First-principles data

When CaCo4O8 (space group R-3m, #166) ([0001] axis strained uniaxially by +1%) is calculated with DFT-PBEsol (remark: doubtful), the density of states N(E) averaged over approximately EF ± 0.4 eV is 0.566 states/eV per atom. We ran GFN1-xTB (tight binding) on ZrSi4C5 (space group R3m, #160) and found that its volume per atom is 12 A^3/atom. When W2MoReS8 (space group P-6m2, #187) (1 GPa) is calculated with DFT (LDA), the density of states N(E) averaged over approximately EF ± 0.4 eV is 0.299 states/eV per atom. We ran DFT-PBEsol on C14 TiMn2 (+1% isotropic strain within the (0001) plane) and found that its density of states N(E) averaged over approximately EF ± 0.4 eV is 1.315 states/eV per atom, its E_strain is 2.801 meV per atom and its mean in-plane normal stress in the tension-positive convention is 3.610 GPa.